Calculated properties

cubic HgSr2Ge in Fm-3m by revTPSS (remark: doubtful) => k (589 nm) 3.785, k (193 nm) 1.466
tetragonal ScK2H5 in P4/mmm by PET-OMat-S (machine-learned potential) => atomic volume 19.9 Å3/atom